Simulation summary

## bare monoclinic HfO2(-111), band of the Hf-O stretch of O bonded to Hf and Mo (mixed with the Mo-O stretch of O bonded to three Hf and Mo; Hf-O stretch of O bonded to two Hf and Mo; one mode per cell) at the reacting site after the step MoO2Cl2 → MoO2Cl* + Cl*, 1.3 nm² cell
DFT-PBEsol results
remark: not checked against measurements; the product may have lower forms; rough, from few k-points
infrared intensity (per cell, summed over both in-plane directions): 13 km/mol

## α-cristobalite SiO2(101) surface with 4.9 single silanol groups per nm², band of the bend of OH bonded to Si (mixed with the Si-O stretch of OH bonded to Si; motion of the slab's own bonds; one mode per cell) at the reacting site before the step O-H* + Hf(MeCp)2Me(OMe) → O-Hf(MeCp)2(OMe)* + CH4, 1.6 nm² supercell
DFT-PBEsol results
remark: not checked against measurements
infrared intensity (per cell, field normal to the surface): 11 km/mol

## clean (110) surface of molybdenum, band of the in-plane vibration of H bonded to three Mo (mixed with the up-and-down vibration of H bonded to three Mo; 2 modes per cell) at the reacting site before the step SiH3* → SiH2* + H* (earlier: SiH4 dissociates at its bond to H), 1.1 nm² supercell
rev-vdW-DF2 results
remark: not checked against measurements
infrared intensity (per cell, field normal to the surface): 0.1 km/mol

## a-InGaZnO4 with 6.9 surface OH sites per nm², band of the symmetric C-H stretch of CH2 bonded to C and Zn (one mode per cell) at the reacting site before the step O-H* + O-ZnEt* → (O)2Zn* + C2H6 (earlier: ZnEt2 binds at O-H and loses Et as C2H6), 1.2 nm² supercell
DFT-PBEsol results
remark: not checked against measurements; one small patch, and a learned potential made the glass
infrared intensity (per cell, field normal to the surface): 6.1 km/mol